Computed values

Within HSE06-D3(BJ)//r2SCAN+rVV10, the etch step (*NH)SiF3 + HCl(g) → *NH2 + SiClF3(g) (HCl breaking the last Si-N back bond) on hydroxylated (101) face of α-cristobalite (SiO₂) bearing 4.9 Q³ silanols per nm² (1.63 nm² slab model) (remark: the reference surface relaxed to a lower form; the saddle covers only a later part of the step) is found to have a calculated gap of the thin slab with its surface states (at the transition state) of 6.87 eV.